Calculated properties

tetragonal NbCo4Al5(110) surface (P4/mmm), 6.0 Å thick film / MS1 / calculated band gap 0.00 eV
Ba2Mg3Al (R-3m), neutral Al vacancy, 24-atom cell / MS1 / density of states within about 0.4 eV of the Fermi level 0.797 states/eV per atom